a shorted metal-ferroelectric-metal structure of Pca2_1 Hf₀.₅Zr₀.₅O₂(001) with Ti-terminated TiN(111) as top and bottom electrodes (8 cation planes thick, ordered alloy, rock-salt TiN strained to fit the film, abrupt single-domain model, polarization counted from cubic fluorite, polarized from bottom to top, with one O vacancy between cation planes 1 and 2 from the bottom, on a site that is fourfold in the bulk, one per 79 Å², neutral cell, planes counted from the interface that the polarization points away from) was studied in r²SCAN+rVV10 (remark: not checked against measurements; the film became distorted at an interface), where its out-of-plane polar cation-anion offset in cation plane 2 equals 0.25 Å, its out-of-plane polar cation-anion offset in cation plane 3 equals 0.26 Å, its out-of-plane polar cation-anion offset in cation plane 4 equals 0.26 Å, its out-of-plane polar cation-anion offset in cation plane 5 equals 0.26 Å, its out-of-plane polar cation-anion offset in cation plane 6 equals 0.26 Å and its out-of-plane polar cation-anion offset in cation plane 7 equals 0.18 Å.